Computed values

When the neutral Bi_i defect in triclinic Bi5SbSe2Te7 (P1, no. 1) (supercell size: 30 atoms) is calculated with HSE06+D3(BJ), the calculated widest gap near the Fermi level is 0.240 eV and the calculated gap between filled and empty levels is 0.000 eV.
When the Na_Cu defect (site 2 of 2) in tetragonal Cu2S4SnZn (I-4, no. 82) (1 of 8 replaced) is calculated with r²SCAN, the lattice constant a is 5.481 Å, the lattice constant c is 10.84 Å, the mean distance from the doped site to its 4 nearest neighbours is 2.572 Å and the change in volume per atom is 2.685 %.
We ran HSE12s on the neutral H_i defect in triclinic AlAs2Ga3Sb2 (P1, no. 1) (supercell size: 32 atoms) (remark: doubtful) and found that its net spin moment of the cell is 0.000 μB and its largest spin moment on one atom is 0.000 μB.
We ran r²SCAN on the Sb_P defect (site 2 of 3) in tetragonal Ni3P4RuY2 (P-4m2, no. 115) (1 of 16 replaced) and found that its substitution energy is 2.2 eV.
We ran HSE06 on trigonal As5Cu3La3Mg3P (P31m, no. 157) and found that its formation energy is -1.0 eV per atom.
When the Ag_Zn defect in hexagonal AlSi5Sr4Zn2 (P-6m2, no. 187) (1 of 6 replaced) is calculated with r2SCAN+SOC (remark: doubtful: the cells may differ in a second way, such as a distortion that only some of them made, so their differences needn't come from the stated change), the density of states within about 0.4 eV of the Fermi level is 0.353 states/eV per atom.
When orthorhombic Au3InMg2Y3 (010) (Amm2, no. 38) (19.5 Å slab) is calculated with TASK, the work function is 3.2 eV.
We ran HSE06 on the (110) surface of Lu2Zr2O7 (C2/m) (10.9 Å film) and found that its electron affinity is 2.5 eV.
We ran r²SCAN on SrLa2Cu6 (P6/mmm) and found that its volume is 21 Å³ per atom.
We ran r²SCAN on orthorhombic Hf5Ir6Mg (001) (Immm, no. 71) (6.5 Å slab) (remark: doubtful) and found that its density of states within about 0.2 eV of the Fermi level is 0.657 states/eV per atom.
We ran PBEsol on Cu substituting for Ni in Ti2Ni2Al (P4/mbm) (1 in 12) and found that its substitution energy is 0.7 eV.
When monoclinic AuPd2Pt (11-20) (C2/m, no. 12) (4.2 Å slab) is calculated with r²SCAN, the work function is 5.0 eV.